Computed values

water attack on cluster-modeled SiO₂ (Si(OSiH₃)(OH)₂-OH) with Si-O bond rupture in aqueous solution, extra explicit H2O: 3, medium: pure water, mechanism: associative; ωB97M-V/SMD//B3LYP-D4 (remark: this method missed its lab check); ΔE(IM3, adduct) relative to separated reactants -11.1 kJ/mol; ΔE_elec of TS4 (Si–O cleavage) vs. separated reactants -3.2 kJ/mol; electronic energy of the product complex relative to the isolated reactants -39.3 kJ/mol
β-phase Si₃N₄ (0001) surface with areal densities of 6.0 NH₂/nm² and 6.0 NH/nm², band of the rock of NH2 bonded to Si (mixed with the antisymmetric Si-N stretch of NH bonded to two Si; 4 modes per cell) at the reacting site before the step N-H* + HfCl4 → N-HfCl3* + HCl, A_cell = 1.5 nm²; rev-vdW-DF2 (remark: not checked against measurements; less sure, as it couples to atoms that were held); per-cell infrared absorption intensity for light polarized normal to the surface 9.9 km/mol
amorphous InGaZnO4 of low density (4.75 g/cm³), Ga atom (neighbours O at 1.82, 1.82, 1.88 and 1.89 Å; nearest metal Ga at 2.93 Å; 3.99 Å from the defect) at an O vacancy holding one H (charge 0; as H on metal; the missing O was bonded to 1 In, 1 Ga and 1 Zn; nearest metals In at 2.1 Å, Zn at 2.1 Å, Ga at 3.0 Å, Ga at 3.5 Å and Zn at 3.7 Å); LAK on r2SCAN geometries (remark: a learned potential made the glass; this form is never the stable one in HSE06); l = 0 component of the spin population in the atom's PAW augmentation sphere 0.001 electrons; p-electron spin moment of the atom within its PAW sphere 0.001 electrons; d-projected spin population within the atomic PAW sphere 0.001 electrons
alpha-gallium nitride, Mg–Fe defect pair (Mg_Ga–Fe_Ga), charge 0, spin 2, about Cs symmetry, nucleus: Ga with 4 N at 1.91 to 1.98 Å, 3.21 Å from the atom with the most spin, mean of 2 alike; PBEsol on HSE06 geometries (remark: the sign means little, as η is near 1); e²qQ/h for ⁶⁹Ga 12.5 MHz
non-crystalline In–Ga–Zn oxide with [In]:[Ga]:[Zn] = 5:1:3, O atom (bonded to 4 In and 1 Zn; 3.39 Å from the defect) at interstitial H (charge -1; as a hydroxyl; nearest metals Zn at 2.3 Å, Zn at 2.4 Å, In at 2.5 Å, Zn at 2.7 Å and Ga at 2.8 Å); r²SCAN (remark: such values missed their lab check; a learned potential made the glass; the structure isn't a minimum in HSE06; it may ionize in a larger cell; metals trap two of the electrons, and in HSE06 such forms are almost never as stable as charge +1; includes a lasting rearrangement of the glass); C_Q(¹⁷O) -1.29 MHz; quadrupole asymmetry parameter η 0.74
N₂H₄(ads) → 2 NH₂(ads) on Rh(211) with 5.6 preadsorbed Cl atoms per nm², lateral cell area: 1.07 nm²; r2SCAN+rVV10//rev-vdW-DF2 (remark: not checked against measurements; the slab's lower magnetic state isn't used); ΔE_r (each adsorbed species calculated separately) -1.13 eV
interstitial hydrogen near the interfaces of Si₃N₄ with the two polar faces of GaN, 2.3 Å inside GaN from interface 1, where its (0001) Ga face meets Si₃N₄, bonds to 1 N in charge state +1 and to 2 Ga in charge state -1; HSE (remark: one site in one model; this method missed its lab check); +1/-1 trap level above the GaN valence band edge 2.82 eV; (+1/-1) charge transition level below the CBM of GaN 0.39 eV; Fermi level above the amorphous Si₃N₄ VBM at which charge states +1 and -1 have equal formation energy 2.28 eV; E_CBM(a-Si₃N₄) − ε(+1/-1) 2.17 eV
SiH2I adsorbed on Si-terminated HfSi(210) (axes b < c < a); rev-vdW-DF2 (remark: some starts fell apart, so it may be short-lived); shortest Si-Hf distance (adsorbate Si, surface Hf) 2.62 Å; shortest Si_ads–Si_surf distance 2.84 Å; shortest H-Hf distance (adsorbate H, surface Hf) 2.10 Å; shortest I-Hf distance (adsorbate I, surface Hf) 2.98 Å; longest intra-adsorbate Si-H bond length 1.61 Å; Si–I bond distance in the adsorbate 2.81 Å
V_Ga near the interface of Al₂SiO₅ with the (0001) face of GaN, 0.8 Å into GaN from interface 1, Ga-face GaN (0001) / Al₂SiO₅, mixed 3 N, 1 O coordination; HSE (remark: one site in one model; this method missed its lab check); Fermi contact coupling of 14N at the atom carrying the most spin, charge state -2 37.4 MHz
gadolinium–silicon co-doped tetragonal Hf₀.₅Zr₀.₅O₂ (P42/nmc), on 12.5% and 6.25% of cation sites respectively, with 3.12% of O sites vacant as compensation, stress-free, Hf₁₃Zr₁₃Gd₄Si₂O₆₂ SQS supercell, one configuration; r2SCAN+rVV10 (remark: the tetragonal cell is distorted, and is tetragonal only on average); average Bader charge per Si atom 3.32 e
hydrogenated amorphous silicon, with 10% H (modelled as H12Si108), reaction Si-Si + CH3OH → Si-OCH3 + H-Si of one molecule with one Si-Si bond, at one 2.47 Å bond picked for a low transition state, with the attacked Si bonded to 4 Si, and the leaving Si to 4 Si at angles of 102°, 104° and 135° to the bond, with the molecule beside it, before it reacts; r2SCAN+rVV10 (remark: a learned potential made the glass; other bonds change too); distance of the leaving Si from the Si under attack 2.47 Å; Si–O distance (attacked atom to the molecule's O) 3.81 Å; separation between the incoming molecule's O and the transferred H 0.98 Å; internuclear distance r from the migrating H to the leaving-group Si 3.04 Å
Nb2N [P-31m], Au on Nb's site; RPBE on r2SCAN geometries (remark: not checked against measurements); defect formation energy of dissolved Au, chemical potentials fixed by bulk Au and bulk Nb 3.09 eV
cubic gallium phosphide, H–Si defect pair (Hᵢ–Si_Ga), charge +1, spin 1/2, about C3v symmetry, nucleus: P with 4 Ga at 2.34 to 2.36 Å, 3.56 Å from the atom with the most spin, mean of 3 alike; DD-PBE0 on HSE06 geometries (remark: this charge is never the stable one); Voronoi spin population of the atom 0.015 electrons
the aqueous cleavage of the Si-O bond of SiF3-OSiH3 (a cluster model of SiO2) by HF2⁻, 6 further explicit waters, etchant at 1 mol/L, associative path; LC-ωPBE-D3(BJ)/SMD//B3LYP-D4 (remark: this method missed its lab check); Gibbs free energy of the fourth transition state (Si-O bond cleavage) relative to the separated reactants at 25 °C -11.3 kJ/mol; G_rel of the product complex (25 °C, reference: infinitely separated reactants) -17.5 kJ/mol
an As vacancy near the interface of pseudomorphic In0.5Ga0.5P on GaAs(001), 7.7 Å into the GaAs from interface 1, at a site bonded to 4 Ga; TASK (remark: one site in one model; the same calculation in HSE06 missed its lab check); +1/-1 trap level above the GaAs valence band edge 0.62 eV
reaction MoCp2Cl2* → MoCpCl2* + (Cp)* on Mo(110) precovered with 5.7 CH3 per nm², lateral cell area: 1.75 nm²; rev-vdW-DF2 (remark: this method missed its lab check on clean surfaces' barriers; an adsorbed state may be short-lived; no saddle, and the path may rise further); peak energy of the proposed reaction pathway with respect to the adsorbed reactant 0.70 eV
clean Ta(110), O atom (bonded to C, and to 2 Ta of the surface) of intact adsorbed hexafluoroacetylacetone (enol), surface coverage 0.81 nm⁻²; r2SCAN ΔSCF on r2SCAN+rVV10 geometries (remark: its lab check passed, but had no case like this); BE(O 1s) relative to the Fermi edge with single-line experimental calibration 531.91 eV
amorphous ternary oxide containing gallium and zinc in a mole ratio of 1 to 5, O atom (neighbours Ga at 1.80 Å (which has 3 O), Zn at 2.06 Å (4 O), Zn at 2.11 Å (4 O), Zn at 2.16 Å (4 O); 2.41 Å from the defect) at an O vacancy (charge +2; the missing O was bonded to 2 Ga and 1 Zn; nearest metals Ga at 1.9 Å, Zn at 2.2 Å, Zn at 3.3 Å, Zn at 3.5 Å and Zn at 3.5 Å), broadening of 1 eV, energy axis shifted so the ZnO peak matches experiment; r2SCAN with half a core hole (remark: such values missed their lab check; a learned potential made the glass; includes a lasting rearrangement of the glass); O K-edge NEXAFS peak position (5th of 5) 544.3 eV
(111)-oriented aluminum with 10.9 × 10¹⁴ oxygen atoms/cm² added to its bare surface, recoil ejection of Al from the surface, Al kicked along the outward surface normal with 9.519 eV, bonded by 9 Al-Al and 3 Al-O bonds, 0.68 Å beneath the topmost atom, 0.83 nm² supercell, T = 0 K, single trajectory; r2SCAN molecular dynamics; normal component of the Al kinetic energy after 6.62 fs 8.90 eV; normal component of the Al kinetic energy after 13.46 fs 8.50 eV; normal component of the Al kinetic energy after 19.24 fs 8.30 eV; normal component of the Al kinetic energy after 26.53 fs 6.48 eV; normal component of the Al kinetic energy after 33.54 fs 4.90 eV; normal component of the Al kinetic energy after 43.32 fs 3.47 eV
interstitial N near the a-HfO₂/a-InGaZn₄O₇ interface, 0.6 Å into the amorphous HfO2 from interface 2, bonded to 3 O at charge +5, bonded to 1 Hf + 1 In + 1 O + 1 Zn at charge -1, Fermi level at the VBM of amorphous InGaZn4O7, against N2 molecules; HISS (remark: one site in one model; its depth differs with its charge; not checked against measurements); defect formation energy in charge state +2 -2.10 eV
P-4m2 phase of GaAlAs₂ with beryllium substituted for 6.25% of its aluminum atoms (6.8×10²⁰ dopants per cm³), ordered alloy, periodically repeated neutral dopants, lattice constants fixed at the undoped r2SCAN values, no SOC; TASK on r2SCAN geometries (remark: not checked against measurements); folding-corrected band slope dE/dk at the Fermi surface relative to the undoped band's 1; Bloch spectral weight of the unfolded band at the Fermi level E_F 98 %; Be-derived fraction of the band at the Fermi level E_F 0.8 %; projection of the pristine host band onto the atom the dopant replaces, at the Fermi surface 0.5 %
O vacancy with added NH near the interface of SiO2 on relaxed Si0.25Ge0.75(001), in the amorphous SiO₂, 0.0 Å away from interface 1; r²SCAN (remark: one site in one model; one charge is only metastable; the passivant doesn't stay bonded at the defect; its rebonding leaves an atom further out short of a bond; the same calculation in HSE06 missed its lab check); 0/-1 trap level above the Si₀.₂₅Ge₀.₇₅ valence band edge 2.50 eV; 0/-2 trap level above the Si₀.₂₅Ge₀.₇₅ valence band edge 1.36 eV
cubic tungsten [Im3̄m], kink in the [11̄1]-oriented step on the (110) surface, derived from the unreconstructed high-index (15 10 3̄) face with one kink every 10.0 Å and 8.8 Å wide terraces; GGA-PBEsol (remark: not checked against measurements; depends on the convention for the step's length, here its perpendicular projection); E_kink for one of the two kink types 605 meV
hexagonal lanthanum oxide, O-site C, total magnetization (μB): 0 for q = +4, 1 for q = +3, metastable minimum for q = +3; r2SCAN + one-dimensional multiphonon theory with HSE06 coupling (remark: it has rearranged away from the named sites; one charge is never the lowest (negative U); from an extrapolated curve; near or past the s-wave limit, so it only shows fast capture; depends on where the coupling is taken; such values missed their lab check badly, and real capture can be far faster); electron-capture cross section of the +4 charge state at 300 K, direct multiphonon process 8.2e-14 cm²
a shorted capacitor of tetragonal (P4mm) PbZr0.5Ti0.5O3 (001) between Rh-ended RhAl(001) electrodes, 17 cation planes thick, ending in PbO, ordered alloy, CsCl-type RhAl strained to fit the film, abrupt single-domain model; TASK on r2SCAN+rVV10 geometries (remark: the same calculation in r2SCAN+rVV10 missed its lab check; the electrode is strained by up to 5.2%; includes any change in the interface's bonding); Δφ_Bn on switching P from pointing toward the electrode to pointing away from it 0.46 eV
diamond-cubic Ge [Fd-3m], Ir on Ge's site, in its lowest form at each charge; r²SCAN (remark: the spin is unsure); relaxation volume in charge state -1 with the Fermi level at the valence band maximum -2.4 Å3; relaxation volume of the defect with charge -1, electron chemical potential at the CBM -9.8 Å3; minimum dE_f/dε over defect orientations for biaxial tensile strain in the (001) plane, q = -1, E_F at the VBM -52 meV/%; upper bound over defect orientations of the formation energy change per unit tensile biaxial strain in the (001) plane, charge -1, Fermi level at VBM 47 meV/%; strain derivative of the defect formation energy for uniaxial stress along [110] (tensile strain positive), charge state -1, E_F at the VBM, minimum over defect orientations -98 meV/%; strain coefficient of the formation energy (tension positive) for uniaxial loading along [110] with free lateral relaxation, most positive over orientations, charge -1, Fermi level at E_V 47 meV/%
the second intermediate in the aqueous cleavage of the Si-O bond of Si(OSiH3)(OH)2-OSiH3 (a cluster model of SiO2) by H3PO4, 1 further explicit water, etchant at 1 mol/L, associative path; at this point: adduct; B3LYP-D4/C-PCM; length of the Si–O bond to the leaving group 1.905 Å
monoclinic ZrO2 [P21/c], La on Zr's site next to interstitial H, charge -1, spin 1/2, about C1 symmetry, nucleus: O with 4 Zr at 2.14 to 2.26 Å, 2.19 Å from the atom with the most spin; r2SCAN on HSE06 geometries (remark: this charge is never the stable one); e²qQ/h for ¹⁷O -0.66 MHz; Voronoi spin population of the atom 0.073 electrons
gas-phase reaction RuF₅ + HCl → RuClF₄ + HF; transition-state theory with Eckart tunneling on r2SCAN-D4//ωB97X-D3(BJ) (remark: the same calculation in ωB97M-V missed its lab check on rates; in ωB97M-V at 300 °C it's limited by collisions, so only an upper bound; overstated, as the saddle lies below the reactants); log₁₀[k_∞(100 °C)/(cm³ molec⁻¹ s⁻¹)] -9.4; log₁₀[k_∞(200 °C)/(cm³ molec⁻¹ s⁻¹)] -9.3; log₁₀[k_∞(300 °C)/(cm³ molec⁻¹ s⁻¹)] -9.3; log₁₀[k_∞(400 °C)/(cm³ molec⁻¹ s⁻¹)] -9.3
reaction Al(CH3CH(CH2)CH3)3* → Al(CH3CH(CH2)CH3)2* + CH3CH(CH2)CH3* on Al/Ni-terminated NiAl(110) precovered with 1.2 iPr-dad per nm², 1.64 nm² cell, iPr-dad: 1,4-diisopropyl-1,4-diazabutadiene; harmonic transition-state theory on rev-vdW-DF2 (remark: this method missed its lab check on clean surfaces' barriers; may be too fast, as any rise to the separated fragments isn't counted); log10(k_1/s⁻¹), forward step, T = 200 °C 7.9; log10(k_1/s⁻¹), forward step, T = 300 °C 8.4; log10(k_1/s⁻¹), forward step, T = 400 °C 8.7
amorphous In-Ga oxide (In:Ga = 2:1), O atom (neighbours Ga at 1.85 Å (which has 4 O), In at 2.24 Å (5 O), In at 2.34 Å (5 O), In at 2.54 Å (6 O); 2.3 Å from the defect) at an O vacancy holding one H (charge +1; as H on metal; the missing O was bonded to 2 In and 2 Ga; nearest metals Ga at 1.8 Å, In at 2.2 Å, Ga at 2.3 Å, In at 2.4 Å and Ga at 3.4 Å); r²SCAN (remark: such values missed their lab check; a learned potential made the glass; the structure isn't a minimum in HSE06); C_Q(¹⁷O) -3.24 MHz; quadrupole asymmetry parameter η 0.75
regular Si-O bond near the interface of an orthorhombic HfO₂(100) film on amorphous SiO₂, 0.6 Å into the amorphous SiO2 from interface 1, total charge 0, reaction: among the atoms of Si-O + H2O, a step that breaks Hf-O, Hf-O and O-H and forms Hf-O and O-H; r²SCAN (remark: one path at one site in one model; not checked against measurements); ΔE = E_final − E_initial 1.51 eV